bcc Mo Σ3 (112)[1-10] symmetric tilt grain boundary containing Ga solute, solute coverage of one atom per 0.73 nm² by r2SCAN (remark: this method missed its lab check) → E_seg,min (from a bulk Mo substitutional site, negative if bound) -0.18 eV